Computed values

SrInSn in P63/mmc, No. 194; DFT (r2SCAN); heat of formation -0.63 eV/atom